First-principles data

Formula; Symmetry; Method; ΔHf [eV/atom]
Ta2WMo2O14; P-1; r2SCAN+rVV10; -2.5